Q: What does MACE-MPA-0 (machine-learned potential) give for Ir2Ni12CuAg (Cmmm)?
A: The volume per atom is 11.9 Å³ per atom.